Computed values

a homoepitaxial Ag(100) film grown at 0.05 ML/s, 270 K and +2% strain was studied in VASP (PBE), where its migration barrier over a descending step equals 0.600 eV, its log₁₀ of the island number density in cm⁻² equals 12.43, its bare area fraction of the seed at θ = 1 ML equals 31.4 % and its fraction of atoms intermixed into the seed by exchange equals 0.0 %.
Within VASP (PBE), Ag on Pd(100), at 290 K and 0.5 ML/s is found to have a migration barrier over a descending step of 0.469 eV, a log₁₀ of the island number density in cm⁻² of 12.78, a bare area fraction of the seed at θ = 1 ML of 19.7 % and a fraction of atoms intermixed into the seed by exchange of 0.0 %.
Cu on Pd(100), at 250 K and 0.002 ML/s was studied in VASP (PBE), where its migration barrier over a descending step equals 0.515 eV, its log₁₀ of the island number density in cm⁻² equals 13.47, its bare area fraction of the seed at θ = 1 ML equals 12.4 % and its fraction of atoms intermixed into the seed by exchange equals 0.0 %.
Within VASP (PBE), Cu grown on Rh(100) at 400 K with a deposition rate of 2 ML/s is found to have a migration barrier over a descending step of 0.402 eV, a log₁₀ of the island number density in cm⁻² of 12.75, a bare area fraction of the seed at θ = 1 ML of 7.11 % and a fraction of atoms intermixed into the seed by exchange of 0.0 %.